Computed values

| crystal | space group | case | method | remark | result |
|---|---|---|---|---|---|
| WNb<sub>3</sub> | R-3m | (0001) slab, 3.7 Å thick | SCAN+rVV10 | - | E<sub>vac</sub> − E<sub>F</sub> 3.80 eV |
| MnCa<sub>2</sub>Br<sub>6</sub> | - | nanosheet | DFT (PBEsol) | - | conduction band minimum below the vacuum level 4.26 eV |
| Ge2Si5C5 | P3m1 | Sn substituting for Si (site 3 of 5), 1 in 20 | DFT (LDA) | - | electronic density of states near the Fermi level (within about 0.4 eV) 0.116 states/eV per atom |
| Sc4NiIn3 | P4/mmm | Pb substituting for In (site 1 of 2), 1 in 12 | DFT (r2SCAN) | - | electronic density of states near the Fermi level (within about 0.4 eV) 0.517 states/eV per atom; spin polarisation near the Fermi level 20.54 %; maximum site-projected spin moment 0.500 Bohr magnetons |
| AgNCO | Cmcm | Si substituting for O, 8.33% Si | rVV10 | - | total magnetization of the cell 2 Bohr magnetons; maximum site-projected spin moment 0.160 Bohr magnetons |
| Nb<sub>7</sub>Ti | I4/mmm | tungsten dopant on a niobium site (site 1 of 3), 1/28 substitution | v2-sregTM | - | electronic density of states near the Fermi level (within about 0.4 eV) 1.486 states/eV per atom |
| W3Mo2 | Fmmm | (010) surface, 6.7 Å film | SevenNet-l3i5 (machine-learned potential) | - | specific surface energy 2.83 J/m² |
| BaAg2In2 | P4/nmm | (100) surface, 9.5 Å film | vdW-DF3-opt1 | doubtful: it includes the strain energy of another functional's geometry | specific surface energy 0.77 J/m² |
| monoclinic indium orthovanadate | C2/m | niobium dopant on an indium site (site 1 of 2), 25% Nb doping | hybrid DFT (HSE06) | - | calculated maximum bandgap in the neighbourhood of the Fermi energy 2.238 eV; calculated energy separation between the highest filled and lowest empty states 2.238 eV; total magnetization of the cell 2 Bohr magnetons; maximum site-projected spin moment 0.730 Bohr magnetons |
| Sn<sub>2</sub>InNi<sub>2</sub> | Pmmn | (100) slab, 8.8 Å thick | DFT (PBEsol) | - | E<sub>vac</sub> − E<sub>F</sub> 4.44 eV |
| Ti<sub>6</sub>CSb | R-3 | bismuth dopant on an antimony site, 1/4 substitution | DFT (PBEsol) | - | substitutional energy 0.96 eV |
| Nb3Au2 | I4/mmm | - | SCAN | - | electronic density of states near the Fermi level (within about 0.4 eV) 0.626 states/eV per atom |